DFT results

compound & case & method & net spin moment inside the atomic spheres of the CuCl at 16.71 fs [μB] & net spin moment inside the atomic spheres of the CuCl at 34.4 fs [μB] & net spin moment inside the atomic spheres of the CuCl at 56.17 fs [μB] & net spin moment inside the atomic spheres of the CuCl at 79.01 fs [μB] & net spin moment inside the atomic spheres of the CuCl at 106.93 fs [μB] & net spin moment inside the atomic spheres of the CuCl at 142.66 fs [μB] \\
\hline
initially clean Cu(111) with 4.6 Cl atoms added per nm² & recoil ejection of CuCl from the surface, kick along the outward normal to the group CuCl as a whole with ligands that it shared with its neighbours, which has 9 Cu-Cu and 2 Cl-Cu bonds to the surface and whose Cu lies 1.82 Å below the highest atom, 0.66 nm² cell at 0 K, one trajectory after a recoil of 5.135 eV & r2SCAN molecular dynamics & 0.00 & 0.00 & 0.00 & 0.00 & 0.00 & 0.00 \\